Computed values

a-InGaZnO4 (cooling rate 3 K/ps), O atom (bonded to 2 In and 2 Ga; 3.39 Å from the defect) at an O vacancy (charge 0; the missing O was bonded to 1 In, 1 Ga and 2 Zn; nearest metals Ga at 1.5 Å, Zn at 1.5 Å, In at 2.2 Å, Zn at 2.5 Å and Zn at 3.6 Å)
functional: r²SCAN
remark: such values missed their lab check; a learned potential made the glass
C_Q (e²qQ/h) of ¹⁷O: -1.83 MHz
EFG asymmetry parameter η: 0.85